Simulation summary

DFT (LDA) predicts that BaGe (Cmcm) (remark: doubtful) has a mean Fermi velocity of 3.094 10⁵ m/s.

DFT-PBE gives ZrCrN2 (P-6m2) a mean Fermi velocity of 1.630 10⁵ m/s.

DFT-PBE predicts that CeS (Fm-3m) (keeping the LaS lattice) has a mean Fermi velocity of 0.996 10⁵ m/s and a largest spin moment on one atom of 0.808 μB. When unstrained CeS (cubic, Fm-3m) is measured, the ordered moment is 0.57 μB (for Ce, 4.2 K).

DFT-PBE gives hcp Mg (P63/mmc) (-3.6% biaxial strain in the (11-20) plane) (remark: doubtful) a mean Fermi velocity of 9.889 10⁵ m/s and an energy relative to the unstrained cell of 13.25 meV/atom.

WC predicts that CoTi (Pm-3m) (8 GPa) has a mean Fermi velocity of 3.363 10⁵ m/s.

DFT-PBEsol predicts that B1 AgF (-1.2% axial strain in the [001] direction) has a mean Fermi velocity of 2.264 10⁵ m/s.

DFT-PBEsol predicts that PbLa3 (Pm-3m) (remark: doubtful) has a mean Fermi velocity of 3.176 10⁵ m/s.

DFT-PBEsol gives AlP2 (P6/mmm) a mean Fermi velocity of 11.72 10⁵ m/s.

rSCAN gives PdTeSe (P3m1) (biaxial ε∥ = +3%, (0001) plane) (remark: doubtful) a mean Fermi velocity of 5.814 10⁵ m/s.

WC gives NbTaP2 (R-3m) (remark: doubtful) a mean Fermi velocity of 5.860 10⁵ m/s.

PW91 gives Co2OS (P-6m2) (2.5 GPa) a mean Fermi velocity of 1.945 10⁵ m/s.

RPBE predicts that body-centered cubic Ag has a mean Fermi velocity of 14.12 10⁵ m/s, an elastic constant C11 of 70.23 GPa, an elastic constant C12 of 74.08 GPa and an elastic constant C44 of 49.80 GPa.